Simulation summary

r2SCAN predicts that Mg<sub>4</sub>PtAu<sub>2</sub> [R-3m] has a modulus of rigidity of 39.2 GPa, a Young's modulus (Y) of 102 GPa, a Poisson's ratio ν of 0.30, a crystallographic density D<sub>x</sub> of 8.80 g/cm^3, a bulk modulus (K) of 82.5 GPa and a universal anisotropy of 0.10.
r2SCAN+U gives monoclinic double perovskite Lu<sub>2</sub>NiMnO<sub>6</sub> a principal EFG component V<sub>zz</sub> at the Lu site of -18.3 ×10²¹ V/m², an asymmetry parameter of the electric field gradient at Lu of 0.56, a magnitude of the Lu quadrupole coupling constant of 1547 MHz, a max. NQR freq. (Lu) of 321 MHz, a principal EFG component V<sub>zz</sub> at the Ni site of -1.13 ×10²¹ V/m² and an asymmetry parameter of the electric field gradient at Ni of 0.86.
r2SCAN+rVV10 gives K<sub>10</sub>O<sub>3</sub>Br<sub>4</sub> [I4/mmm] an electron mass m* in the basal (ab) plane of 0.41 m0 and an electron m* (∥ c) of 0.47 m0.
HSE06 gives C10H6BrNO2 [P-1] a calculated smallest direct band-gap energy E<sub>g</sub>,dir of 2.59 eV and a calculated energy gap including spin-orbit interaction of 2.48 eV.
r2SCAN gives ThRhAl [P-62m] an ω<sub>p</sub> of 3.13 eV, a root-mean-square Fermi velocity of 3.79 ×10⁵ m/s, a ρλ of 19.8 ×10⁻¹⁶ Ω m², a smallest intraband plasma frequency of 2.62 eV, a largest principal plasma frequency of 3.95 eV and a ρ × λ (best axis) of 12.7 ×10⁻¹⁶ Ω m².
r2SCAN+U predicts that Ra<sub>2</sub>ScWO<sub>6</sub> [R-3m] has a d<sub>NN</sub>(W–O) of 2.00 Å, a d<sub>NN</sub>(Sc–O) of 2.15 Å and a d<sub>NN</sub>(Ra–O) of 2.91 Å.
r2SCAN+U gives NaUI4Cl2 [C2] a volume of 40.1 Å³/atom.
r2SCAN gives GdIrBN [P4/nmm] an average QTAIM charge of Gd of 1.86 e, an average QTAIM charge of Ir of -0.70 e, an average QTAIM charge of B of 0.85 e and an average QTAIM charge of N of -2.02 e.
r2SCAN+rVV10 gives Ba<sub>2</sub>HgSbP [P2<sub>1</sub>/m] an average QTAIM charge of Ba of 1.35 e, an average QTAIM charge of Hg of -0.34 e, an average QTAIM charge of Sb of -0.98 e and an average QTAIM charge of P of -1.38 e.
r2SCAN gives YBiO<sub>2</sub>Se [P2<sub>1</sub>/m] a conduction-band effective mass of 0.64 m0.
r2SCAN gives Rb<sub>3</sub>AuPb<sub>4</sub> [Pmmn] an elastic modulus c<sub>11</sub> of 24.5 GPa, an elastic modulus c<sub>12</sub> of 8.2 GPa, an elastic modulus c<sub>13</sub> of 8.2 GPa, an elastic modulus c<sub>22</sub> of 18.6 GPa, an elastic modulus c<sub>23</sub> of 6.2 GPa and an elastic modulus c<sub>33</sub> of 49.3 GPa.
r2SCAN+rVV10 predicts that Ag(HF<sub>2</sub>)<sub>2</sub> [Fddd] has a m*<sub>h</sub>,a of 6.0 m0, a hole eff. mass (c direction) of 17 m0 and an effective mass of holes in the b direction of 20 m0.
r2SCAN predicts that Ca<sub>12</sub>MgZn<sub>6</sub> [Im-3] has a K<sub>0</sub> of 25 GPa.
HSE06 predicts that RbBa<sub>4</sub>Sb<sub>3</sub>O [I4/mcm] has a calculated energy gap of 1.55 eV.
r2SCAN+rVV10 gives Cs<sub>4</sub>VTe<sub>4</sub> [P4<sub>2</sub>/nmc] a ⟨V<sub>Bader</sub>⟩(Cs) of 43.2 Å³, a ⟨V<sub>Bader</sub>⟩(V) of 13.1 Å³ and a ⟨V<sub>Bader</sub>⟩(Te) of 59.4 Å³.
r2SCAN predicts that VPd<sub>5</sub>As [P4/mmm] has a total magnetic moment per atom of 0.31 μB/atom.